First-principles data

When Cd5ZnSe3Te3 (P3m1) is calculated with PBEsol, the volume per atom is 30 Å^3/atom.